gaseous MnCp(CO)2(OH2)⁺ (doublet, cation of: aquadicarbonyl(cyclopentadienyl)manganese) was studied in ωB97X-D3(BJ), where its minimum Mn–C distance between central atom and ligand equals 1.893 Å, its longest Mn(center)–C(ligand) distance equals 2.166 Å, its r(Mn-O) (center to ligand) equals 2.030 Å, its C–Mn–C angle equals 88 °, its carbon–manganese–cyclopentadienyl angle equals 121 ° and its bond angle ∠(C–Mn–O) equals 96 °.
interstitial O near the interface of SiO2 on Si0.5Ge0.5(001) strained to Si (1.7 Å into the Si0.5Ge0.5 from interface 1, bonded to 2 Si at charge 0, bonded to 3 Si at charge -2) was studied in r²SCAN (remark: one site in one model; a metastable level in HSE06; its depth differs with its charge; the same calculation in HSE06 missed its lab check), where its -1/-2 trap level above the Si₀.₅Ge₀.₅ valence band edge equals 0.33 eV.